Computed values

C substituting for Si at the coincidence interface of Si-terminated NiSi2(111) with Si-terminated 3C-SiC(111) (one solute atom per 1.13 nm², matched at 9:13 surface cells, rotated by 13.9°, SiC strained by 2.9% and 2.9%) was studied in r2SCAN (remark: not checked against measurements; an idealized interface, with no sites tried inside the SiC; the conductor would break within itself first), where its free-surface segregation energy from its most stable form, off the lattice sites beside an empty Si site, in bulk NiSi2 (negative if bound) (solute on the NiSi2 fracture surface) equals -0.24 eV. Within r2SCAN+rVV10, the band of the wag of CH2 bonded to two C (mixed with the bend of CH bonded to two C and Ru; C-C stretch of CH bonded to two C and Ru; one mode per cell) at the reacting site after the step O-H* + Ru(EtCp)2 → O-Ru(EtCp)* + EtCpH on hydroxylated α-Al2O3(0001), with 15.3 bridging OH per nm² (1.4 nm² cell) (remark: the product may have lower forms) is found to have a relative weight of the specified vibration in the band of 32 %. Within harmonic transition-state theory on rev-vdW-DF2, SiHCl3(ads) → SiCl3(ads) + H(ads) on Mo3Si(110) (Si termination, N precoverage 11.8 nm⁻²) (1.35 nm² cell) (remark: this method missed its lab check on clean surfaces' barriers; the layer has a lower arrangement that the search missed; the surface itself rearranges; counts from the reactant's rearranged layer; may include a further rebuilding of the surface) is found to have a log10 of the reactive sticking coefficient at 300 °C, neglecting site blocking by the layer of -4.3. Cu3Sn [Pmmn, orthorhombic] (D0a structure, axes b < c < a, in shear on (001) along [010], other stresses relaxed) was studied in r2SCAN, where its strain normal to the shear plane at 1.4% shear strain equals 0.0 %, its strain normal to the shear plane at 3.5% shear strain equals -0.1 %, its strain normal to the shear plane at 7% shear strain equals -0.2 %, its strain normal to the shear plane at 10.5% shear strain equals -0.3 %, its strain normal to the shear plane at 12.2% shear strain equals -0.5 % and its strain normal to the shear plane at 12.8% shear strain equals -0.7 %. Within r2SCAN, the cadmium–vacancy pair moving on the nitrogen sublattice in TiAlN2 [I4_1/amd, tetragonal] (an ordered alloy) is found to have a Cd magnetic moment at the saddle point of 0 μ_B, a relaxation volume at the saddle point of 22.9 Å³, a nearest cadmium-titanium distance at the transition state of 2.37 angstrom, a nearest cadmium-aluminum distance at the transition state of 2.37 angstrom and a nearest cadmium-nitrogen distance at the transition state of 2.54 angstrom. An ordered monolayer of the thiol C11H22S (R-SH → RS* + H*, R = undec-10-enyl, H* on a surface anion) on adsorbate-free rutile-type TiO2(110) (3.49 molecules per nm², 2 per cell) was studied in BEEF-vdW on rev-vdW-DF2 geometries (remark: this kind of calculation missed its lab check; sensitive to the slab's thickness; such changes were mostly too negative; protons moved, so the layer isn't quite the equation's product), where its surface-dipole contribution to the work function change on coating (vacuum-level step, no band bending) equals -0.96 eV. Within PBE0-D3(BJ)//ωB97X-D3(BJ), gas-phase protolytic ligand exchange between InCl3 and (CH3)3CNH2 forming In((CH3)3CNH)Cl2 and HCl is found to have a ΔH_r(T = 298 K) of 83.1 kJ/mol. aqueous scission of the Si-Si bond in Si(OH)F-Si by water, assisted by NH3, on the edge of a 10-atom silicon cage terminated with H, a cluster model of Si (100) (3 further explicit waters, etchant at 1 mol/L, associative path) was studied in ωB97M-V/SMD//B3LYP-D4 (remark: this method missed its lab check; the change with temperature is unreliable), where its activation free energy at 80 °C (largest rise from the reactants or any earlier minimum) equals 54.1 kJ/mol and its lg(k/s⁻¹) per bond from Eyring theory at 80 °C and c(etchant) = 1 mol/L equals 4.9. Within CCSD(T)//ωB97X-D3(BJ), dissociative ionization of gaseous TaFCl4 into TaFCl3 + Cl⁺ + 2 e⁻ by electron impact (remark: not checked against measurements) is found to have a thermodynamic threshold (T = 0 K) of 16.72 eV. A free-standing 0.46 nm diameter [110] nanowire of PtAl2 [Fm-3m] (4 atoms per repeat, as Al3Pt) was studied in r2SCAN (remark: this method missed its lab check on elements' work functions), where its WF equals 4.20 eV. Within HSE06, the S_Ge-In_Ge complex in diamond-cubic germanium [Fd-3m, cubic] (in its lowest form at each charge) is found to have a V_rel (q = 0) of 14.0 Å³, a dE_f/dε for biaxial strain in the (001) plane, tension positive, q = 0 of -82 meV/%, a lowest slope of formation energy vs. tensile strain among defect orientations, uniaxial stress along [110], charge 0 of -61 meV/% and a strain sensitivity of the defect formation energy under [110] uniaxial tensile stress, signed maximum over orientations (q = 0) of -19 meV/%. Diffusion of interstitial helium in molybdenum mononitride [Pnma, orthorhombic] (at the highest saddle for diffusion in three dimensions, He next to 2 N and 2 Mo) was studied in r2SCAN, where its partial charge on helium from Bader analysis equals -0.08 e and its V_Bader(He) equals 3.1 Å³.